Formula	Space group	Theory	B0 [GPa]
BaPdGa	#198	SevenNet-0 (machine-learned potential)	45
Ga₃AlBAs₅	#8	DFT (PBEsol)	78
LaCoC	#14	PET-OMat-S (machine-learned potential)	111
Fe₂PdNi₂	#127	EAM (force field)	156
Cs₂AgIrCl₆	#225	PET-OMat-S (machine-learned potential)	28
BaPd₂Au₄	#139	DFT (PBEsol)	120
Na6OTe2	P-3m1	DFT (PBEsol)	26
ZrV₃Mo₂Ge₄	#38	DFT (PBEsol)	183